{"formula": "IrRu(001) slab", "sg": "Pmma, orthorhombic", "case": "4.7 Å film", "xc": "HISS", "remark": "doubtful", "density of states within about 0.2 eV of the Fermi level [states/eV per atom]": 0.673}
{"formula": "AlGa₂Ni₂(11-20) slab", "sg": "P-3m1, trigonal", "case": "6.0 Å film", "xc": "DFT (LDA)", "remark": "doubtful: it includes the strain energy of another functional's geometry", "surface energy [J/m2]": 1.7}
{"formula": "Zr₂S₃Te", "sg": "C2/m, monoclinic", "case": "neutral S-site vacancy (V_{S}) (site 1 of 3), 36-atom cell, from the pure elements", "xc": "HSE06+D3(BJ)", "remark": "doubtful: it includes the strain energy of another functional's geometry", "formation energy [eV]": 4.3}
{"formula": "Ca2Ru3O10", "sg": "C2/m", "xc": "GAM", "density of states within about 0.4 eV of the Fermi level [states/eV per atom]": 0.647}